Task: estimate the LDA result for N substituting for O (site 1 of 2) in GeSiO4 in C2221 (1 in 16) (remark: doubtful: it includes the strain energy of another functional's geometry).
Answer: substitutional energy 5.24 eV

Task: estimate the PBE result for a thin film exposing the (110) face of RhPd (thickness ≈ 8 Å, indexed as {100} in the underlying cubic cell, Pt substituted for the outermost Pd).
Answer: vacuum work function 5.40 eV

Q: What does r2SCAN give for a neutral selenium-on-gallium antisite (SeGa) (next to 1 Ga and 3 Te) in a sheet of Ga2TeSe (64-atom supercell)?
A: The total spin moment per cell is 1 Bohr magnetons and the largest on-site spin moment is 0.216 Bohr magnetons.

Q: What does r2SCAN give for a neutral gallium-on-antimony antisite (GaSb) in tetragonal Ga2PSb in No. 115 (32-atom simulation cell, +1% equibiaxial strain parallel to (001))?
A: The theoretical energy gap between occupied and unoccupied states is 0.000 eV.

Q: What does MACE-MPA-0 (machine-learned potential) give for rhombohedral W3Mn in No. 166?
A: The lowest ω_opt(Γ) (< 0 if imaginary) is 101.3 cm-1.

Q: What does PBE give for the (111) surface of L12 TaCo3 in Pm-3m (8.3 Å film) (remark: doubtful: it includes the strain energy of another functional's geometry)?
A: The surface formation energy is 2.95 J m⁻².

Q: What does PBEsol give for niobium at the tungsten position (NbW) in orthorhombic HfWO5 in No. 51 (substitution level 1/4) (remark: doubtful)?
A: The substitutional energy is -0.46 eV.

Task: estimate the HSE06@PBE result for the (100) surface of Cd2ZnSSe2 in I-4m2 (8.4 Å film).
Answer: theoretical E_g 2.37 eV